Computed values

Q: What does r2SCAN meta-GGA give for Cr3AlC2 in No. 194?
A: The second-largest principal plasma energy ħω_p as a fraction of the largest is 1, the flat-surface solar absorptance is 47 %, the light transmittance τv of a layer of thickness 10 nm under daylight illumination is 30 %, the plasmonic quality factor −ε1/ε2 at 633 nm is 0.00, the reflectivity R(λ = 633 nm) is 47 % and the reflectance difference between polarizations at 633 nm is 0 points.